Computed values

Within r²SCAN, the (110) surface of Hf5MoFe4 (space group P4/mmm) (6.6 Å film) is found to have a magnetization M of 0.6 μ_B/atom.